First-principles data

rev-vdW-DF2 run on substitutional W on one Si site 5.3 Å below the Si-terminated ZrSi2(021) surface, axes c < a < b, W relaxes off the site finished: distance from W to the nearest Zr = 2.89 Å